Calculated properties

Within LDA+SOC, tetragonal NiMo2 (space group I4/mcm) is found to have an average DOS within approximately ±0.2 eV of the Fermi level of 1.069 states/eV per atom.
tetragonal SnCuMn (space group I4mm) (at 8 GPa) was studied in PBEsol+SOC, where its average DOS within approximately ±0.2 eV of the Fermi level equals 0.845 states/eV per atom, its largest local magnetic moment (spin contribution) equals 2.972 Bohr magnetons and its magnitude of the largest atomic orbital magnetic moment equals 0.024 Bohr magnetons.
tetragonal Ag5ScAs (space group P4/mmm) (+2% biaxial strain in the (001) plane) was studied in DFT (r2SCAN), where its average DOS within approximately ±0.2 eV of the Fermi level equals 0.471 states/eV per atom, its strain energy per atom equals 2.598 meV atom⁻¹ and its mean in-plane normal stress in the tension-positive convention equals 1.166 GPa.
Within AM05, Nb (+1.6% biaxial strain in the (110) plane) is found to have an average DOS within approximately ±0.2 eV of the Fermi level of 1.563 states/eV per atom and an average Fermi velocity of 5.406 10⁵ m/s.